Calculated properties

Task: estimate the PBEsol result for the band of the O-H stretch of hydrogen-bonded OH bonded to Si (one mode per cell) at the reacting site after the step O-H* + Hf(OEt)4 → O-Hf(OEt)3* + EtOH on Q³ α-cristobalite SiO$_{2}$(101) surface (4.9 SiOH nm⁻²) (cell covering 1.6 square nanometres) (remark: the product may have lower forms).
Answer: average length of the stretching bonds 1.022 Å

Q: What does PBEsol give for the band of the N-H stretch of weakly hydrogen-bonded NH bonded to two Si (the higher in wavenumber of 2 such; one mode per cell) at the reacting site before the step N-HfCl3* + NH3 → N-HfCl2(NH2)* + HCl (earlier: HfCl4 binds at N-H and loses Cl as HCl) on β-Si$_{3}$N$_{4}$(0001) with surface densities of 6.0 nm⁻² for NH$_{2}$ and 6.0 nm⁻² for NH (cell covering 1.5 square nanometres)?
A: The average length of the stretching bonds is 1.026 Å.